Simulation summary

## indium nitride InN, H interstitial (H(i)), q = +1
r2SCAN meta-GGA results
dNN(H–N): 1.03 Å
separation between the hydrogen atom and each of its 2 nearest indium atoms: 2.27 Å
H–In distance (3rd nearest In atom): 2.29 Å
hydrogen–nitrogen separation for the 2nd to 3rd closest neighbouring nitrogen atoms: 2.63 Å

## c-BN, H interstitial (H(i)), q = +1
r2SCAN meta-GGA results
dNN(H–N): 1.01 Å
dNN(H–B): 1.40 Å
separation of hydrogen from its 2nd nearest neighbouring nitrogen atom: 1.74 Å
hydrogen–boron separation for the 2nd to 3rd closest neighbouring boron atoms: 1.87 Å

## aluminum nitride AlN, H substituting for N (H(N)), q = -1, S = 1/2, H displaced into an interstitial-vacancy-like configuration
r2SCAN meta-GGA results
d(H–N) for the 2 closest N neighboring H or its starting site: 2.34 Å
H–N bond-stretching force constant k (2 closest N among the neighbours of H and of its original site): 2.7 eV/Å²
hydrogen–aluminum separation for the 4th closest Al in the combined coordination environment of H and its unrelaxed site: 2.42 Å
stretching constant k(H–Al) for the 4th nearest Al among atoms neighboring H or its starting site: -1.1 eV/Å²
3rd shortest H–N distance, counting neighbors of H and of its unrelaxed position: 2.44 Å
H–N stretching force constant for the 3rd nearest N among the neighbors of H and of its initial site: 2.7 eV/Å²